DFT results

At the DFT (PBEsol) level, BaFe2P2Br2 (C2/m) shows a largest spin moment on one atom of 1.337 μB.
According to DFT-LDA, cubic perovskite AlLaO3 (uniaxial [110] strain of +3%, laterally clamped) has a calculated smallest direct gap of 3.282 eV. In the lab, unstrained AlLaO3 (perovskite, R-3c) shows a band gap of 5.6 eV.
According to DFT (PBEsol), ordered IrPdGe0.5Si1.5 (Pm) has a formation energy of -0.63 eV/atom.
According to DFT (PBEsol), Fe5Ni (Cmmm) (pressurized to 7.5 GPa) has a lattice constant a of 2.818 Å, a lattice constant b of 11.64 Å, a lattice constant c of 3.894 Å, a density of 8.789 g/cm³, a mean distance to the nearest neighbour of 2.387 Å and a mean distance from the Fe site to its 14 nearest neighbours of 2.559 Å.
According to PET-MAD-S 1.6+D3(BJ) (machine-learned potential), CaZnAsI (P3m1) has a formation energy of -0.89 eV/atom.
At the MACE-MPA-0+D3(BJ) (machine-learned potential) level, tetradymite-type Sb2SeTe2 (R-3m) (+2.25% biaxial strain in the (0001) plane) shows a lowest optical phonon at the zone centre (negative if imaginary) of 54.03 cm⁻¹.
At the PBE+U level, FeCo2F9 (P1) shows a largest spin moment on one atom of 4.390 μB.
At the PET-OMAD-S (machine-learned potential) level, ScAsGa4Al2N8 (I-4m2) shows a formation energy of -0.69 eV/atom.